When the gas-phase dissociation BCl2(hfac)⁻ → BCl2⁻ + hfac (hfac: hexafluoroacetylacetonato) is calculated with ωB97M-V//ωB97X-D3(BJ) (remark: not checked against measurements), the reaction energy for dissociation at 0 K is 7.16 eV.
We ran ωB97M-V//ωB97X-D3(BJ) on the gas-phase dissociation Nb(SiMe3)Cl4⁻ → NbCl4 + SiMe3⁻ (remark: not checked against measurements) and found that its reaction energy for dissociation at 0 K is 3.47 eV.
We ran ωB97M-V//ωB97X-D3(BJ) on the gas-phase dissociation Si(OMe)3(acac)⁺ → Si(OMe)3 + acac⁺ (rearranged) (acac: acetylacetonato) (remark: not checked against measurements) and found that its reaction energy for dissociation at 0 K is 4.72 eV.
When the gas-phase dissociation Se(tBu)2⁻ (in loosely held pieces) → Se(tBu)⁻ + tBu is calculated with ωB97M-V//ωB97X-D3(BJ) (remark: not checked against measurements; the ion is at best metastable), the reaction energy for dissociation at 0 K is 0.27 eV.